compound	system	functional	remark	result
(111)-oriented CaTiO3/CaHfO3 perovskite superlattice	alternating 3 and 1 cation layers, stress-free, space group P21/c	r2SCAN+rVV10	not checked against measurements	effective coordination number of Ti 6; max. Ti displacement from ideal site 0.03 Å; average Hf–ligand bond length 2.059 Å; shortest Hf bond length 2.056 Å; effective coordination number of Hf 6; max. Hf displacement from ideal site 0.00 Å
antipolar orthorhombic (Pbca) Hf0.5Zr0.5O2 with Ge on 3.12% of the cation sites and Ti on 3.12% of the cation sites	stress-free, one quasi-random Hf15Zr15GeTiO64 cell	r2SCAN+rVV10	-	effective coordination number of Ti 6.2; mean bond distance of Ti to its bonded neighbours 2.035 Å; effective coordination number of O 3.4; mean bond distance of O to its bonded neighbours 2.125 Å